Simulation summary

HSE06 predicts that the Mg–N complex (Mg_Al–N_O) in rhombohedral AlLaO3 (ground-state configuration in each charge state) (remark: rough, as the host's stress is far from linear; not checked against measurements) has a dε(+4/+3)/dP, referenced to the VBM of -23 meV/GPa and a d[EC − ε(+4/+3)]/dP of 13 meV/GPa.